First-principles data

In-Ga-Zn oxide (amorphous, 3:2:1 metal atomic ratio), O atom (of those within 4 Å) whose 1s level changes most at an O vacancy holding one H (charge -1; with two electrons trapped on metals) by LAK ΔSCF on r2SCAN geometries (remark: not checked against measurements; a learned potential made the glass; most sites may ionize in a larger cell; some sites include a lasting rearrangement of the glass; most sites are probably less stable than at charge +1) -> 1-standard-deviation spread of the O 1s XPS chemical shift over 32 sites 0.49 eV